Calculated properties

Task: estimate the LAK result for tetragonal Ag₄Hg₅Al (P4/mmm, #123).
Answer: calculated band-gap energy 0.00 eV

Task: estimate the SCAN+rVV10 result for orthorhombic C₂H₆Br₅SeTa (Cmc2₁, #36) (at a pressure of 4 GPa).
Answer: calculated band-gap energy 2.01 eV

Task: estimate the rSCAN result for monoclinic IrNi₄CuAl₄ (Cm, #8) (biaxially strained by +3% in the (100) plane).
Answer: calculated band-gap energy 0.00 eV

Task: estimate the DD-r2SCANH result for trigonal Ba₂PbS₃ (P3̄m1, #164).
Answer: calculated band-gap energy 3.19 eV

Q: What does optB88-vdW give for tetragonal Ca₂Ir₄ZnSi₃ (P4̄m2, #115) (in the Ca₂Ir₄ZnGe₃ lattice)?
A: The calculated band-gap energy is 0.00 eV.

Q: What does BEEF-vdW give for orthorhombic Sc₈AsPBi₆ (Immm, #71) ((100) in-plane biaxial strain of +1%, no out-of-plane cell relaxation)?
A: The calculated band-gap energy is 0.00 eV.

Task: estimate the N12-SX result for MgAu2F12 (P-4m2).
Answer: calculated band-gap energy 3.77 eV

Task: estimate the HSE12 result for tetragonal CaCuZnGe₂ (I4̄m2, #119).
Answer: calculated band-gap energy 0.00 eV